First-principles data

HSE06-D3(BJ)//r2SCAN+rVV10 with a CCSD(T) cluster correction predicts that the etch step (*CH2)(*O)2SiF + H(g) → (*CH2)(*O)SiHF + *O• (H• breaking the Si-O back bond, from the Si side; CH2 in place of one of the site's O neighbours) on α-cristobalite SiO2(101) with 4.9 single silanols per nm² (1.63 nm² cell) (remark: not checked against measurements) has a reactant adsorption energy (negative if bound) of -0.02 eV and a ΔE (separated reactants → product) of 2.18 eV.

rev-vdW-DF2//r2SCAN+rVV10 gives the etch step SF4(g) → F (on 1 Mg) + SF3 (on 2 Mg and 1 O), with the surface's Mg-O parted (SF4 breaking its S-F bond) on clean MgO(100) (in-plane cell area of 1.41 nm²) (remark: not checked against measurements; the adsorbed state is a chemically bound adduct; the path starts from an adduct) a reactant adsorption energy (negative if bound) of -1.29 eV.

RPBE//r2SCAN+rVV10 gives the reaction O-InMe2* + H2O → O-InMe(OH)* + CH4 (co-reactant's ligand exchange; following O-H* + InMe3 → O-InMe2* + CH4; the grafted In is bonded to one O and one OH of the surface) on α-Al$_2$O$_3$(0001) hydroxylated to 15.3 bridging OH/nm² (simulation cell of area 1.37 nm²) (remark: not checked against measurements) a reactant adsorption energy (negative if bound) of -0.28 eV, an E(separated products) − E(separated reactants) of -0.79 eV, a reaction energy ΔE at the best site sampled, with reactants and products at infinite separation of -1.18 eV, a ΔE (separated reactants → adsorbed products, before desorption) of -0.66 eV and a desorption energy of the gas-phase product of -0.13 eV.

HSE06-D3(BJ)//r2SCAN+rVV10 gives the ligand transfer F* + Hacac → acac* + HF, which hands acac to a top Li atom (originally bonded to 5 F) on LiF(100) (cell area 1.18 nm²) (remark: not checked against measurements) an adsorption energy before reaction (negative if bound) of -0.79 eV.

HSE06-D3(BJ)//r2SCAN+rVV10 with a CCSD(T) cluster correction predicts that the etch step (*N)2(*NH)Si(OH) + HCl(g) → (*N)2(*NH)SiCl + H2O(g) (HCl replacing OH) on β-Si$_3$N$_4$(0001) with 6.0 × 10¹⁴ NH$_2$/cm² and 6.0 × 10¹⁴ NH/cm² (in-plane cell area of 1.50 nm²) (remark: not checked against measurements; a proton is already shared or passed in the adsorbed state) has a reactant adsorption energy (negative if bound) of -0.82 eV.

rev-vdW-DF2//r2SCAN+rVV10 predicts that the reaction N-H* + AlH3(NMe3) → N-AlH2(NMe3)* + H2 (first ligand exchange) on AlN(10$\bar{1}$0) with every surface Al capped by one NH$_2$ and every surface N by one H (simulation cell of area 0.93 nm²) (remark: not checked against measurements) has a reactant adsorption energy (negative if bound) of -0.89 eV and a reaction energy ΔE at the best site sampled, with reactants and products at infinite separation of -1.64 eV.

rev-vdW-DF2//r2SCAN+rVV10 predicts that the etch step *Ga + *SbH2 + HCl(g) → *Ga-Cl + SbH3(g) (HCl turning SbH2 into SbH3; once the site has reacted with 2 HCl) on clean GaSb(110) (in-plane cell area of 1.58 nm²) (remark: not checked against measurements) has a reactant adsorption energy (negative if bound) of -0.39 eV, an E(separated products) − E(separated reactants) of 0.73 eV, an energy of the separated products relative to the separated reactants for the best site found of -0.22 eV and an energy of the adsorbed products relative to the separated reactants of 0.08 eV.

rev-vdW-DF2//r2SCAN+rVV10 gives the reaction O-H* + TiCl4 → O-TiCl3* + HCl (first ligand exchange) on hydroxylated hexagonal La$_2$O$_3$(0001) (10.0 OH nm⁻²) (surface supercell of 1.20 nm²) (remark: not checked against measurements; other bonds change too) an adsorption energy before reaction (negative if bound) of -3.09 eV.

HSE06-D3(BJ)//r2SCAN+rVV10 predicts that the reaction O-SnMe(NMe2)2* + H2O → O-SnMe(NMe2)(OH)* + HNMe2 (co-reactant's ligand exchange; following O-H* + SnMe(NMe2)3 → O-SnMe(NMe2)2* + HNMe2; the grafted Sn is bonded to one O and one OH of the surface) on hydroxylated rutile SnO2(110), with 4.7 terminal OH and 4.7 bridging OH per nm² (1.29 nm² cell) (remark: not checked against measurements; sensitive to the slab's thickness) has an adsorption energy before reaction (negative if bound) of -0.66 eV and an energy of reaction between isolated reactants and isolated products of -0.41 eV.

RPBE//r2SCAN+rVV10 gives the reaction NH2(g) + H* → NH3(g) (abstraction by a radical) at a surface C atom on diamond(110):H (surface supercell of 1.07 nm²) (remark: not checked against measurements) an adsorption energy before reaction (negative if bound) of 0.02 eV, an energy of reaction between isolated reactants and isolated products of -0.75 eV, a reaction energy ΔE, separated reactants → adsorbed products (before desorption) of -0.72 eV and a desorption energy of the gaseous product of -0.03 eV.

r2SCAN+rVV10 predicts that the reaction Si-H* + W(NtBu)2(NMe2)2 → Si-NMe2* + WH(NtBu)2(NMe2) (ligand's swap with surface hydrogen) on 2×1-reconstructed Si(100) surface with each dimer atom capped by a single hydrogen atom (simulation cell of area 1.18 nm²) (remark: not checked against measurements) has a reactant adsorption energy (negative if bound) of -0.76 eV, an E(separated products) − E(separated reactants) of 0.15 eV, a ΔE (separated reactants → adsorbed products, before desorption) of -0.48 eV and a desorption energy of the gas-phase product of 0.63 eV.

r2SCAN+rVV10 predicts that the etch step (*Ge)(*Si)GeCl2 + HCl(g) → (*Ge)GeCl3 + *SiH (HCl breaking the Ge-Si back bond; once the site has reacted with 1 Cl2) on chlorine-passivated Si$_{0.5}$Ge$_{0.5}$(100)-2×1 surface with a single Cl bonded to every dimer atom (at the Ge initially bonded to Cl at 2.18 and 2.27 Å, Si at 2.44 Å and Ge at 2.52 Å, breaking its 2.44 Å bond, 1.22 nm² cell) (remark: not checked against measurements; includes the strain of a crowded layer; one random arrangement of the alloy) has a reactant adsorption energy (negative if bound) of -0.18 eV and a ΔE (separated reactants → product) of 0.11 eV.

RPBE//r2SCAN+rVV10 gives the etch step (*NH)2(*O)SiF + HCl(g) → (*NH)2SiClF + *OH (HCl breaking the Si-O back bond) on amorphous Si$_2$N$_2$O surface with 1.7 NH$_2$/nm², 3.4 OH/nm² and 3.4 NH/nm² (site: Si, initial bonds (Å): F 1.59, O 1.64, N 1.69, N 1.71, bond broken: 1.64 Å, cell area: 1.18 nm²) (remark: not checked against measurements; a proton is already shared or passed in the adsorbed state; one patch of a glass that a learned potential made; one site of one small amorphous model; the surface is metastable, as it has a lower form) a reactant adsorption energy (negative if bound) of -0.43 eV.

HSE06-D3(BJ)//r2SCAN+rVV10 predicts that the etch step (*Ge)(*GeH)2GeH + H2(g) → (*GeH)2GeH2 + *GeH (H2 breaking the Ge-Ge back bond) on (110) surface of germanium with every outermost atom terminated by a single hydrogen atom (in-plane cell area of 1.36 nm²) (remark: not checked against measurements) has a reactant adsorption energy (negative if bound) of -0.05 eV and a ΔE (separated reactants → product) of 0.62 eV.

r2SCAN+rVV10 predicts that the ligand transfer F* + Hacac → acac* + HF, which hands acac to a top Hf atom (originally bonded to 6 F) on HfF$_4$($\bar{1}$11) (cell area 1.78 nm²) (remark: not checked against measurements) has an adsorption energy before reaction (negative if bound) of -1.75 eV, an E$_{rxn}$, isolated reactants to isolated products of -0.87 eV, a reaction energy before product desorption, relative to the separated reactants of -1.42 eV and a product desorption energy of 0.55 eV.

RPBE//r2SCAN+rVV10 gives the ligand transfer F* + Ga(NMe2)3 → NMe2* + GaF(NMe2)2, which hands NMe2 to a top Zr atom (originally bonded to 6 F) on (100) face of β-ZrF$_4$ (cell area 1.54 nm²) (remark: not checked against measurements) an adsorption energy before reaction (negative if bound) of 0.10 eV, an E$_{rxn}$, isolated reactants to isolated products of 0.21 eV, a reaction energy before product desorption, relative to the separated reactants of 0.69 eV and a product desorption energy of -0.48 eV.

rev-vdW-DF2//r2SCAN+rVV10 predicts that the etch step CH3Cl(g) → CH3 (on 1 As) + Cl (on 1 Ga) (CH3Cl breaking its C-Cl bond) on clean GaAs(110) (in-plane cell area of 1.35 nm²) (remark: not checked against measurements) has a reactant adsorption energy (negative if bound) of -0.44 eV and a ΔE (separated reactants → product) of -1.33 eV.

HSE06-D3(BJ)//r2SCAN+rVV10 gives the reaction O-InMe(dmp)* + H2O → O-In(OH)(dmp)* + CH4 (co-reactant's ligand exchange; following O-H* + InMe2(dmp) → O-InMe(dmp)* + CH4; the grafted In is bonded to one O and one OH of the surface; dmp = 3-dimethylaminopropyl) on hydroxylated wurtzite ZnO(0001), with 5.6 bridging OH per nm² (1.08 nm² cell) (remark: not checked against measurements; the polar slab has an unscreened field; the reference surface relaxed to a lower form) an adsorption energy before reaction (negative if bound) of -1.02 eV and an overall reaction energy at the best site found, separated reactants to separated products of -0.72 eV.

RPBE//r2SCAN+rVV10 predicts that the reaction SiH2Cl2(g) → SiH2Cl* + Cl* (dissociative adsorption) at the two atoms of one dimer (bare Ge and bare Ge) on H-precovered Ge$_{0.875}$Sn$_{0.125}$(001)-(2×1), reaction site excepted, under −1.9% epitaxial strain to match Ge (surface supercell of 2.56 nm²) (remark: not checked against measurements; one random arrangement of the alloy) has an adsorption energy before reaction (negative if bound) of 0.25 eV and a reaction energy ΔE, separated reactants → product of -0.62 eV.

RPBE//r2SCAN+rVV10 predicts that the reaction NH3 → NH2* + H* (dissociative adsorption) on pristine TiN(100) surface (surface supercell of 1.16 nm²) (remark: not checked against measurements; its electronic state is in doubt) has an adsorption energy before reaction (negative if bound) of -0.37 eV, a reaction energy ΔE, separated reactants → product of 0.66 eV and a product energy referenced to the separated reactants, at the energetically preferred site found of 0.32 eV.

RPBE//r2SCAN+rVV10 gives the etch step *HfBr3 + HBr(g) → *HfBr3-Br + H (on 1 O), where Br is shared with Hf and Hf (HBr splitting its H-Br bond; once the site has reacted with 3 HBr) on bare a-HfO$_2$ (cell area 1.19 nm²) (remark: not checked against measurements; one patch of a glass that a learned potential made) an adsorption energy before reaction (negative if bound) of 0.12 eV.

r2SCAN+rVV10 gives the reaction N2H4 → NH2* + NH2* (dissociative adsorption) on Ni(111) clean surface (surface supercell of 0.83 nm²) (remark: not checked against measurements) an adsorption energy before reaction (negative if bound) of -1.44 eV and a reaction energy ΔE, separated reactants → product of -3.08 eV.

HSE06-D3(BJ)//r2SCAN+rVV10 gives the reaction PH3(g) → PH2* + H* (dissociative adsorption) at the two atoms of one dimer (bare As and bare As) on clean AlAs(001)-c(4×4)β (the dimer is the middle one of its block, 1.28 nm² cell) (remark: not checked against measurements) a reactant adsorption energy (negative if bound) of -0.36 eV.

r2SCAN+rVV10 gives the reaction InMe3 → InMe2* + Me* (dissociative adsorption) on bare GaN(10-10) (simulation cell of area 0.99 nm²) (remark: not checked against measurements) a reactant adsorption energy (negative if bound) of -1.84 eV, a product energy relative to the isolated reactants of -2.66 eV and a ΔE from isolated reactants to the product in its lowest-energy configuration found of -2.81 eV.